First-principles data

compound  symmetry  system  functional  remark  result
BaInAl2Ge  Imm2  -  HSEsol  -  DOS within ~0.2 eV of E_F 0.273 states/eV per atom
Y2RuCoZn  Imm2, orthorhombic  -  PBEsol  -  B_0 108 GPa
Nb2MoPt  Fm-3m  -  AM05  -  E_f -0.21 eV atom⁻¹
Li2PbGeS4  I-42m, tetragonal  constrained to the Li2PbGeSe4 lattice  SOGGA11-X  -  theoretical E_g^dir 4.644 eV
Na3In2GaO6  P-31m  -2% uniaxial strain along [0001]  PBEsol  -  elastic strain energy 3.289 meV per atom; uniaxial tensile stress (negative in compression) -4.450 GPa
Ni2MoWGe4Si4  C222, orthorhombic  -  HSE06  without LO-TO splitting  highest Γ-point phonon frequency 378 cm-1
In3NAs2  P3m1, trigonal  -  revTPSS  -  DOS within ~0.2 eV of E_F 0.133 states/eV per atom
ReIn  P6/mmm, hexagonal  constrained to the MnIn lattice  HISS  -  theoretical energy band gap 0.00 eV
Ta4WRe  P4/mmm, tetragonal  -  PBEsol  -  B_0 254 GPa
MgSc2HfO6  R3, rhombohedral  -  r²SCAN  doubtful  hole effective mass m_h* harmonically averaged over directions 5.603 m0
SnGe6C  Cm, monoclinic  -  r²SCAN  -  calculated density 5.611 g/cm^3; ⟨d_NN⟩ 2.262 angstrom; unit-cell parameter a 12.79 angstrom; unit-cell edge length b 3.884 angstrom; unit cell dimension c 6.848 angstrom; angle β between the conventional lattice vectors a and c 99.60 °
CsLiCdS2  I-4m2  -  HSE06  -  E_f -1.16 eV atom⁻¹